According to DFT-PBEsol, SrYLuF8 (C2/c) has an average electron effective mass of 0.68 m₀. At the AK13 level, Si4GeSSe9 (Cm) shows an average electron effective mass of 0.78 m₀. According to r2SCAN+rVV10, Sr4ZnCdSn4O2S12 (P-4) (keeping the Sr4ZnCdGe4O2S12 lattice) has an average electron effective mass of 0.27 m₀. According to DFT-r2SCAN, CH4N2Se (Pmc2_1) (shear strain of +3.6% between the [100] and [001] directions) has an average electron effective mass of 1.92 m₀. According to GLLB-SC, Al6Se5S (P3m1) has an average electron effective mass of 0.55 m₀. According to DFT-r2SCAN, Ca2AlNS2 (Cmc2_1) (remark: doubtful) has an average electron effective mass of 0.62 m₀. At the TPSS level, K2HgSiSe4 (I-42m) shows an average electron effective mass of 0.32 m₀. At the HSE06+D3(BJ) level, C7H11NO4 (P2_1) (pressurized to 2 GPa) (remark: doubtful) shows an average electron effective mass of 3.35 m₀. According to MS-PBEl, Sc4InAl2N7 (R-3m) has an average electron effective mass of 0.44 m₀. According to DFT-r2SCAN, Hg2Zn3S2Se3 (Imm2) has an average electron effective mass of 0.08 m₀. According to DFT-PBEsol, Sc5Ga3N8 (Cmmm) has an average electron effective mass of 0.24 m₀. According to DFT-PBEsol, CaCdPH (P6_3mc) ((0001) plane strained biaxially by +2%) has an average electron effective mass of 0.46 m₀. According to DFT-PBEsol, CdZn5S6 (R3) (+1.5% uniaxial deformation along [11-20]) has an average electron effective mass of 0.16 m₀. According to DFT-PBEsol, Ga3Al3Sb2PAs3 (Cm) (+3% [100] uniaxial strain, lateral dimensions fixed) has an average electron effective mass of 0.07 m₀. At the DFT-r2SCAN level, CsRbVF2Br4 (I-4m2) (remark: doubtful) shows an average electron effective mass of 9.19 m₀. At the rVV10 level, C2H5F6N2As (P21/c) shows an average electron effective mass of 1.45 m₀.